DFT results

formula  symmetry  case  theory  remark  result
Ti3Zr2SSe9  P3m1  on the lattice of Hf3Zr2SSe9  r2SCAN+D3(BJ)  -  calculated VBM–CBM gap 0.24 eV
C6H6Ga2F2O4  P-1  -  HSE06+D3  -  V/N 10.8 Å³ per atom
MgB2S4  I4/m  -  SevenNet-l3i5 (machine-learned potential)  -  bulk modulus B0 30 GPa
Lu4SrBa2O9  R32  at a pressure of 10 GPa  r²SCAN  -  hole eff. mass (directional harmonic avg.) 1.074 mₑ
Sr5N2Se2  C2/m  (001) biaxial strain, ε = -3%  HSE06  -  conduction-band effective mass 0.28 mₑ
CuTa  P2_1/m  -  r²SCAN  -  density of states within about 0.2 eV of the Fermi energy 0.639 states/eV per atom; Fermi-surface average of vF 3.911 10⁵ m/s; Voigt–Reuss–Hill shear modulus 53.97 GPa; isotropic Young's modulus in the Voigt–Reuss–Hill (VRH) scheme 147.7 GPa; νH 0.368; speed of sound (longitudinal, polycrystalline) 4.341 km/s
TaKO2  P6_3/mmc  -  HSE06  -  calculated min. direct gap 1.950 eV
LuLaRb2Te4  P2/m  -  HSE06  doubtful: it includes the strain energy of another functional's geometry  formation energy per atom -1.61 eV atom⁻¹
PtFe2Mn3  P3m1  -  AM05  not the ground state  density of states within about 0.2 eV of the Fermi energy 1.434 states/eV per atom; near-EF spin polarization -20.41 %; highest spin magnetic moment among all atomic sites 3.436 μB
MoWS3Se  -  isolated sheet, uniaxial strain of -1% in the sheet plane, transverse to the shortest primitive vector  mTASK  doubtful  ionization potential (IP) 5.83 eV
K4Ag3AuZr2S8  C2  +1.6% uniaxial strain along [001]  r²SCAN  doubtful  hole eff. mass (directional harmonic avg.) 0.780 mₑ
TiTcPdAl  F-43m  -  vdW-DF2  -  lowest Γ-point phonon frequency excluding acoustic modes (imaginary reported as negative) 190.3 cm^-1